Simulation summary

TaBr adsorbed on N-terminated ε-TaN(10-11); rev-vdW-DF2; minimum bond length from adsorbed-species tantalum to surface nitrogen: 2.00 angstrom; shortest tantalum-tantalum bond from adsorbate to surface: 2.83 angstrom; internal Ta-Br bond length of the adsorbate: 2.46 angstrom